RPBE run on Cd2MgO6Zn3 (#156) (remark: doubtful: it includes the strain energy of another functional's geometry) finished: ΔE_f = -1.33 eV atom⁻¹
DFT-PBE run on AuBi2Ni (#164) finished: V/N = 23.1 Å³/atom
DFT-r2SCAN run on Nb2O6PbSr (#123) finished: D_calc = 7.217 g cm⁻³, avg. NN distance r_NN = 2.185 Å, lattice constant a = 4.043 Å, unit-cell parameter c = 8.118 Å, average nearest-neighbor distance at the 6-coordinate Nb site = 2.024 Å
DFT-PBEsol run on ClH2Sc (#191) finished: ΔE_f = -1.18 eV atom⁻¹
DFT-PBEsol run on MoN4Ti4V3 (#25), +1.5% equibiaxial strain in (010) finished: V/N = 11.9 Å³/atom
GFN1-xTB (tight binding) run on S8SnW3 (#44) finished: V/N = 17.7 Å³/atom
MACE-MPA-0 (machine-learned potential) run on BiO6Ru2Ti (#146), +1% equibiaxial strain in (11-20) finished: V/N = 11.9 Å³/atom
Stillinger-Weber (force field) run on Hg2Te3Zn (#5), +2% equibiaxial strain in (001) (remark: doubtful: it relaxed to a cell whose proportions differ from the given one's by over 8%) finished: V/N = 29.8 Å³/atom
DFT (LDA) run on Cs2KYF6 (Fm-3m) finished: theoretical lowest direct band-gap energy E_dir = 6.827 eV
DFT (LDA) run on Na2CdSe2O6 (R-3m) finished: D_calc = 4.447 g cm⁻³, avg. NN distance r_NN = 1.876 Å, lattice constant a = 5.540 Å, unit-cell parameter c = 17.38 Å, average nearest-neighbor distance at the 9-coordinate Na site = 2.754 Å
DFT-PBEsol run on FeGeHf (#189), under biaxial strain of -3% in the (10-10) plane, other dimensions fixed finished: electronic density of states near the Fermi level (within about 0.2 eV) = 0.524 states/eV per atom, average in-plane stress (tensile positive) = -15.18 GPa
DFT-PBEsol run on Cd2MgMn3Te6 (#123), at 1 GPa finished: volumetric strain = -1.817 %
DFT-PBEsol run on Nb3O8W (#12), -0.75% [010] uniaxial strain (remark: doubtful: the average over energy may be far from the value at the Fermi level itself, and can even change the other way) finished: electronic density of states near the Fermi level (within about 0.4 eV) = 0.436 states/eV per atom
DFT-PBEsol run on HfO3TeZr, two-dimensional crystal, +2% uniaxial strain along the shortest lattice vector (remark: doubtful) finished: valence band maximum below the vacuum level = 5.13 eV
DFT (LDA) run on B6La (#221) finished: electronic density of states near the Fermi level (within about 0.2 eV) = 0.129 states/eV per atom, isotropic shear modulus μ (Hill approximation) = 143.9 GPa, Young's modulus E in the Hill approximation = 344.7 GPa, c11 = 513.2 GPa, c12 = 28.70 GPa, c44 = 100.1 GPa; vs lab value: Young's modulus 479 GPa (CaB6 type), C11 453 GPa, C12 18 GPa (single crystal, 200 K, ultrasonic), C44 84 GPa (single crystal, 200 K, ultrasonic)
DFT-PBEsol run on CdPbSSe (R3m) finished: V/N = 23.9 Å³/atom